Simulation summary

## tetragonal CoNiSi4 (space group P4/mmm), dilute P impurity
r2SCAN meta-GGA results
remark: it replaces Si; with a chemical potential of -0.32 eV for the replaced atom
enthalpy of dissolution of the solute from its elemental form: 0.09 eV

## V2GaC (space group P63/mmc), dilute Al solute
r2SCAN meta-GGA results
remark: it replaces Ga; with a chemical potential of -0.66 eV for the replaced atom
enthalpy of dissolution of the solute from its elemental form: -0.64 eV

## orthorhombic Er2Ni2Al (space group Immm), dilute Te impurity
r2SCAN meta-GGA results
remark: it replaces Al; with a chemical potential of -1.07 eV for the replaced atom
enthalpy of dissolution of the solute from its elemental form: -1.63 eV

## orthorhombic dichromium boride, dilute Cu impurity
r2SCAN meta-GGA results
remark: it replaces Cr; with a chemical potential of 0.0 eV for the replaced atom
enthalpy of dissolution of the solute from its elemental form: 1.20 eV

## orthorhombic TaNiB2 (space group Pnma), dilute point defect O(B)
r2SCAN meta-GGA results
remark: with a chemical potential of -0.69 eV for the replaced atom
enthalpy of dissolution of the solute from its elemental form: 0.88 eV

## anti-rutile dititanium nitride, dilute point defect O(N)
r2SCAN meta-GGA results
remark: with a chemical potential of -4.37 eV for the replaced atom
enthalpy of dissolution of the solute from its elemental form: -5.86 eV

## CrSi2-type tantalum digermanide, dilute Ga impurity
r2SCAN meta-GGA results
remark: it replaces Ge; with a chemical potential of 0.0 eV for the replaced atom
enthalpy of dissolution of the solute from its elemental form: -0.29 eV

## Nb3GaC (space group Cmcm), dilute O solute on C's site
r2SCAN meta-GGA results
remark: with a chemical potential of -1.79 eV for the replaced atom
enthalpy of dissolution of the solute from its elemental form: -3.83 eV

## NiSi (space group Pmmn), dilute In solute
r2SCAN meta-GGA results
remark: it replaces Si; with a chemical potential of -0.16 eV for the replaced atom
enthalpy of dissolution of the solute from its elemental form: 1.40 eV

## 1T-vanadium disulfide, dilute Ni impurity
r2SCAN+rVV10 results
remark: it replaces V; with a chemical potential of -3.08 eV for the replaced atom
enthalpy of dissolution of the solute from its elemental form: -0.72 eV

## ε-Ag3Sn, dilute Cu impurity
r2SCAN meta-GGA results
remark: it replaces Ag; with a chemical potential of 0.0 eV for the replaced atom
enthalpy of dissolution of the solute from its elemental form: 0.34 eV

## AlTi4N3 (space group P63/mmc), dilute Si solute
r2SCAN meta-GGA results
remark: it replaces Al; with a chemical potential of -0.69 eV for the replaced atom
enthalpy of dissolution of the solute from its elemental form: -0.61 eV

## rhombohedral SrAg4Sb2 (space group R-3m), dilute Mn impurity
r2SCAN meta-GGA results
remark: it replaces Ag; with a chemical potential of 0.0 eV for the replaced atom
enthalpy of dissolution of the solute from its elemental form: 0.12 eV

## Ca5Zn3 (space group I4/mcm), dilute Cu solute
r2SCAN meta-GGA results
remark: it replaces Zn; with a chemical potential of -0.51 eV for the replaced atom
enthalpy of dissolution of the solute from its elemental form: -0.21 eV

## orthorhombic LaNiSn (space group Pnma), dilute Si impurity
r2SCAN meta-GGA results
remark: it replaces Sn; with a chemical potential of -0.92 eV for the replaced atom
enthalpy of dissolution of the solute from its elemental form: -0.94 eV

## tetragonal BaMg2Ge2 (space group I4/mmm), dilute Ga impurity
r2SCAN meta-GGA results
remark: it replaces Ge; with a chemical potential of -0.59 eV for the replaced atom
enthalpy of dissolution of the solute from its elemental form: -0.25 eV